Simulation summary

| compound | symmetry | system | theory | result |
|---|---|---|---|---|
| trigonal ordered MoSe₁.₅Te₀.₅ | #156 | vanadium-for-molybdenum substitution (next to 3 Se and 3 Te), site fraction 1/8 | PBE+D3(BJ) | length of lattice vector a 3.341 Å; c lattice constant 12.82 Å; mean dopant–neighbour distance over the 6 closest atoms 2.567 Å; relative variation of the volume per atom -0.643 % |
| tetragonal Hf₂SnSiO₈ | #119 | - | DFT (r2SCAN) | length of lattice vector a 6.703 Å; c lattice constant 6.378 Å |
| Ge2SbGaTe5 | P3m1 | As substituting for Te (next to 3 Ga), 20% As | rev-vdW-DF2 | length of lattice vector a 4.147 Å; c lattice constant 16.32 Å; mean dopant–neighbour distance over the 3 closest atoms 2.536 Å; relative variation of the volume per atom -4.878 % |
| trigonal TiSeS | #164 | - | PBE+D3(BJ) | length of lattice vector a 3.411 Å; c lattice constant 11.40 Å |